| Compound | Theory | Remark | E$_m$(Cl_i) along [22$\bar{1}$], interstitial or interstitialcy [eV] |
|---|---|---|---|
| diffusion of chlorine atoms along the Σ9 coincidence-site-lattice symmetric tilt boundary (114)[1$\bar{1}$0] in fcc copper | PBEsol | the same calculation in r2SCAN missed its lab check; may depend on the cell's width | 1.64 |